Simulation summary

According to r2SCAN, an amorphous Al₀.₆Zr₀.₄O₁.₀₃N₀.₄₄ gate dielectric on GaN (remark: a learned potential made the glass) has an insulator density of 4.033 g/cm^3 and an optical dielectric constant of the insulator of 4.119.